Q: What does r2SCAN give for a Ga atom (bonded to 4 O; 3.86 Å from the defect) at an O vacancy (charge 0; the missing O was bonded to 2 In and 1 Zn; nearest metals Zn at 1.6 Å, In at 1.9 Å, In at 1.9 Å, Ga at 3.3 Å and Zn at 3.6 Å) in amorphous InGaZnO4 (cooled at 3 K/ps) (remark: such values missed their lab check; a learned potential made the glass)?
A: The ⁷¹Ga C_Q is 11.8 MHz and the electric field gradient asymmetry parameter is 0.67.